Simulation summary

| Crystal | Symmetry | Case | Theory | Surface energy [J/m2] |
|---|---|---|---|---|
| Sc2Re3Os(11-21) | P6_3/mmc | - | r2SCAN meta-GGA | 2.9 |
| Ta2Co3Al | P63/mmc | (20-23) surface | r2SCAN meta-GGA | 2.7 |
| KMoO3(2 1 1) | Pm-3m | - | r2SCAN+rVV10 | 1.2 |
| Sc5Nb6N12(0001) | R-3m | - | r2SCAN meta-GGA | 1.1 |
| EuAl3(0001) | P6_3/mmc | - | r2SCAN meta-GGA | 0.9 |
| Pd2IrTe3 | Pnma | (013) surface | r2SCAN meta-GGA | 0.5 |
| Mg2Ni3Pt(10-17) | R-3m | - | r2SCAN meta-GGA | 1.8 |
| Ba2Pd3PtTl2In2(1 0 1) | P-4m2 | - | r2SCAN meta-GGA | 0.8 |